DFT results

r²SCAN+rVV10 run on bare Si(001)-2×1 surface, reaction Ge2H6(g) → GeH3* + GeH3* (dissociative adsorption; the two halves go to facing atoms of two dimer rows) at whichever two nearby dimer atoms give the lowest path (bare Si and bare Si), 2.36 nm² cell finished: ZPE shift of the forward reaction barrier, from the adsorbed state = 0.00 eV, ZPE contribution to the saddle-point energy relative to the separated reactants = 0.01 eV, zero-point energy correction to the adsorption energy before reaction = 0.01 eV
r²SCAN+rVV10 run on clean silicon (001) 2×1 surface with one germanium atom in the nearest like top-layer site not bonded to the site, reaction AsH3(g) → AsH2* + H* (dissociative adsorption) at the two atoms of one dimer (bare Si and bare Si), 2.36 nm² cell finished: ZPE shift of the forward reaction barrier, from the adsorbed state = -0.08 eV, ZPE contribution to the saddle-point energy relative to the separated reactants = -0.01 eV, zero-point energy correction to the adsorption energy before reaction = 0.07 eV, ΔE_ZPE of the product state, referenced to the separated reactants = 0.07 eV
r²SCAN+rVV10 run on β-Si3N4(0001) with 6.0 NH2 and 6.0 NH per nm², reaction N-H* + N-Hf(NH2)3* → (N)2Hf(NH2)2* + NH3 (condensation; following N-H* + HfCl4 → N-HfCl3* + HCl and then N-HfCl3* + NH3 → N-HfCl2(NH2)* + HCl and then N-HfCl2(NH2)* + NH3 → N-HfCl(NH2)2* + HCl and then N-HfCl(NH2)2* + NH3 → N-Hf(NH2)3* + HCl; the grafted Hf is bonded to one N and two NH2 of the surface), 1.50 nm² cell finished: ΔZPE‡ = -0.13 eV, ZPE correction to the reaction energy, with separated products as the final state = -0.10 eV
r²SCAN+rVV10 run on α-cristobalite SiO2(101) with 4.9 single silanols per nm², reaction O-H* + Hf(MeCp)2Me(OMe) → O-Hf(MeCp)Me(OMe)* + MeCpH (first ligand exchange), 1.63 nm² cell finished: ZPE shift of the forward reaction barrier, from the adsorbed state = -0.05 eV, ZPE contribution to the saddle-point energy relative to the separated reactants = -0.03 eV, zero-point energy correction to the adsorption energy before reaction = 0.02 eV, zero-point energy correction to the reaction energy from the separated reactants to the separated products = -0.06 eV